Simulation summary

* α-mercuric sulfide, +1% biaxial strain in the (0001) plane: r²SCAN+D3(BJ) (remark: doubtful: two programs disagree under rev-vdW-DF2) lattice constant a 4.226 Å; vs observed: unstrained HgS (α, cinnabar, P3121): a = 4.149, c = 9.495 Å
* Al₂Cu₂NiRhHf₂ [P4̄m2]: r2SCAN meta-GGA lattice constant a 4.357 Å, lattice constant c 6.179 Å, density 9.905 g/cm³, mean distance to the nearest neighbour 2.656 Å
* ordered AlP₀.₆As₀.₄ [Imm2], at 4 GPa: r2SCAN meta-GGA lattice constant a 3.872 Å, lattice constant b 19.35 Å, lattice constant c 5.470 Å, density 3.060 g/cm³, mean distance to the nearest neighbour 2.353 Å, shortest distance from As to its first shell of neighbours 2.404 Å
* Fe₂Co intermetallic [I4/mmm], at 4 GPa: r2SCAN meta-GGA lattice constant a 2.814 Å, lattice constant c 8.556 Å, density 8.366 g/cm³, mean distance to the nearest neighbour 2.432 Å, shortest distance from Co to its first shell of neighbours 2.432 Å, longest distance from Co to its first shell of neighbours 2.432 Å
* Mg3Te2S [Cc], +1.5% biaxial strain in the (001) plane: r2SCAN meta-GGA lattice constant a 7.689 Å, lattice constant b 13.35 Å, lattice constant c 7.479 Å, density 3.308 g/cm³, mean distance to the nearest neighbour 2.592 Å, shortest distance from Mg to its first shell of neighbours 2.495 Å
* MgZr₂Rh intermetallic [P4mm], at 6 GPa: r2SCAN meta-GGA lattice constant a 3.206 Å, lattice constant c 7.238 Å, density 6.910 g/cm³, mean distance to the nearest neighbour 2.812 Å, longest distance from Rh to its first shell of neighbours 2.727 Å, change in volume -5.438 %
* ordered Rb₀.₅K₀.₅F [R3̄m]: HSE06 hybrid DFT lattice constant a 3.909 Å, lattice constant c 19.20 Å, density 3.186 g/cm³, mean distance to the nearest neighbour 2.743 Å
* ScInSb2S6 [R3m], -3% biaxial strain in the (0001) plane: r²SCAN+rVV10 lattice constant a 3.705 Å, lattice constant c 56.31 Å, density 4.433 g/cm³, mean distance to the nearest neighbour 2.597 Å, shortest distance from Sc to its first shell of neighbours 2.465 Å, longest distance from Sc to its first shell of neighbours 2.733 Å
* Sc2Se2Te [Immm]: DFT (PBEsol) lattice constant a 3.910 Å, lattice constant b 5.320 Å, lattice constant c 12.40 Å, density 4.833 g/cm³, mean distance to the nearest neighbour 2.707 Å, mean distance from Sc to its 6 nearest neighbours 2.737 Å
* Sn₂Pb₃SeTe₄ [I4mm], at 1.5 GPa: r2SCAN meta-GGA lattice constant a 4.483 Å, lattice constant c 31.68 Å, density 7.557 g/cm³, mean distance to the nearest neighbour 3.102 Å, shortest distance from Pb to its first shell of neighbours 3.155 Å, longest distance from Pb to its first shell of neighbours 3.279 Å
* NbTa₄CN₄ [P3m1]: r2SCAN meta-GGA lattice constant a 2.960 Å, lattice constant c 14.38 Å, density 13.46 g/cm³, mean distance to the nearest neighbour 2.218 Å
* hafnium zirconium titanium nitride HfZr₂TiN₂ [Amm2]: r2SCAN meta-GGA lattice constant a 3.222 Å, lattice constant b 7.673 Å, lattice constant c 7.273 Å, density 8.067 g/cm³, mean distance to the nearest neighbour 2.181 Å, mean distance from Ti to its 3 nearest neighbours 2.114 Å